compound, symmetry, system, method, remark, result
In4AlN2As3, R3m, -, r²SCAN, -, density of states within about 0.2 eV of the Fermi level 0.115 states/eV per atom
HfZrCN, #156, -, HSEsol, -, density of states within about 0.2 eV of the Fermi level 0.204 states/eV per atom
(100) CaIrB surface, #12, 10.5 Å film, DFT-LDA, -, density of states within about 0.2 eV of the Fermi level 0.320 states/eV per atom
(11-20) IrB3 surface, #187, 5.8 Å film, SG4, doubtful, density of states within about 0.2 eV of the Fermi level 0.413 states/eV per atom
(11-20) PdNiIn2Bi surface, #156, 4.5 Å film, r2SCAN+rVV10, -, density of states within about 0.2 eV of the Fermi level 0.673 states/eV per atom
(010) WSi3C4 surface, #8, 4.6 Å film, GGA-PBEsol, -, density of states within about 0.2 eV of the Fermi level 0.164 states/eV per atom
(100) TaNb2Ge2 surface, #127, 10.2 Å film, r2SCAN+SOC, -, density of states within about 0.2 eV of the Fermi level 0.513 states/eV per atom
(010) Ti2Nb2CN3 surface, #12, 6.1 Å film, HSE, -, density of states within about 0.2 eV of the Fermi level 0.295 states/eV per atom
(11-20) IrRhNi2Al4 surface, #166, 4.2 Å film, r2SCAN+rVV10, -, density of states within about 0.2 eV of the Fermi level 0.560 states/eV per atom
(110) TaRuO4 surface, #109, 4.8 Å film, GGA-PBEsol, -, density of states within about 0.2 eV of the Fermi level 0.460 states/eV per atom; spin polarisation near the Fermi level 19.66 %; largest spin moment on one atom 0.439 μB
NbRh, Pmma, "(100) surface, 20.4 Å film", SG4, -, density of states within about 0.2 eV of the Fermi level 0.781 states/eV per atom
NiSbAs, Pmn21, "(110) surface, 8.9 Å film", HSE03+SOC, -, density of states within about 0.2 eV of the Fermi level 0.165 states/eV per atom